Calculated properties

Q: What does r2SCAN give for CaZnSe2 [Cmmm]?
A: The E_f is -1.3 eV atom⁻¹.

Task: estimate the SevenNet-l3i5 (machine-learned potential) result for AgCuAl3 [P-3m1].
Answer: E_f -0.1 eV atom⁻¹

Q: What does PBEsol give for TiSi₂O₆ [#9]?
A: The E_f is -2.9 eV atom⁻¹.

Q: What does PET-OMat-S (machine-learned potential) give for AgCu₂Al [#59]?
A: The E_f is -0.1 eV atom⁻¹.

Q: What does rSCAN give for MgAl2SnO6 [R3] (remark: doubtful: it includes the strain energy of another functional's geometry)?
A: The E_f is -2.8 eV atom⁻¹.

In experiments on ZnTe (F-43m), the formation enthalpy is -28.1 kcal/mol (298 K).
Task: estimate the LDA result for ZnTe [P42/mnm] (remark: doubtful: it includes the strain energy of another functional's geometry).
Answer: E_f -0.3 eV atom⁻¹

Task: estimate the rSCAN result for SnPt₄Se₁₀ [#164] (remark: doubtful: it includes the strain energy of another functional's geometry).
Answer: E_f -0.4 eV atom⁻¹

Q: What does PBEsol give for CoNi2Au3Sn6 [C2/m]?
A: The E_f is -0.2 eV atom⁻¹.

Task: estimate the vdW-DF2 result for Pt₅PdCu₆ [#10] (remark: doubtful: it includes the strain energy of another functional's geometry).
Answer: E_f 0.0 eV atom⁻¹

Task: estimate the vdW-DF2 result for Mg₂CdZnO₄ [#121] (remark: doubtful: it includes the strain energy of another functional's geometry).
Answer: E_f -2.3 eV atom⁻¹

Task: estimate the PBEsol result for Mn₂Fe₄Pt₃Ni₃ [#99].
Answer: E_f -0.1 eV atom⁻¹

Task: estimate the PET-OMAD-S (machine-learned potential) result for Nb₂Te₃ [#12].
Answer: E_f -0.5 eV atom⁻¹

Q: What does HSE06 give for Rb2TeSe2 [Cmc21]?
A: The E_f is -0.9 eV atom⁻¹.

Task: estimate the TM result for Ti₂W [#11] (remark: doubtful: it includes the strain energy of another functional's geometry).
Answer: E_f 0.0 eV atom⁻¹

Q: What does MS-B86bl give for Zr₂TaGe₆ [#21] (remark: doubtful: it includes the strain energy of another functional's geometry)?
A: The E_f is -0.5 eV atom⁻¹.

Task: estimate the rMS-RPBEl result for Ti3V2C5 [C2/m].
Answer: E_f -0.7 eV atom⁻¹